the Ti-Ru-Ir-Ga compound TiRuIrGa in F-43m was studied in r2SCAN+SOC (remark: The undoped crystal's own electrons and holes change the coefficient by 10 μV/K or more up to 10¹⁹ per cm³ at 300 K, up to 10²⁰ at 600 K and up to 10²⁰ at 900 K, and the second set's often at heavier doping and lower temperature too. Those values hang on the gap, and on giving electrons and holes the same relaxation time. HSE06 gives these bands a gap of 0.52 eV), where its undoped Seebeck coefficient (300 K) equals 16 μV/K, its undoped Seebeck coefficient (600 K) equals 28 μV/K and its undoped Seebeck coefficient (900 K) equals 40 μV/K.
Within r2SCAN, anticotunnite magnesium silicide is found to have a phonon energy below which half of the resistivity at 77 K lies of 14 meV.
Within r2SCAN, silver copper scandium oxide (AgCuSc2O4) in P-6m2 is found to have a rms displacement along one axis at 298 K (Ag) of 0.110 Å, a rms displacement along one axis at 298 K (Cu) of 0.120 Å, a rms displacement along one axis at 298 K (Sc) of 0.075 Å and a rms displacement along one axis at 298 K (O) of 0.077 Å.
C6H15BrN3NaO3 in P31c was studied in r2SCAN and r2SCAN+rVV10 (remark: signs depend on the cell's orientation), where its electrons' part of the Pockels coefficient (r51) equals 0.06 pm/V, its electrons' part of the Pockels coefficient (r11) equals -0.19 pm/V, its electrons' part of the Pockels coefficient (r33) equals 0.37 pm/V and its electrons' part of the Pockels coefficient (r13) equals 0.05 pm/V.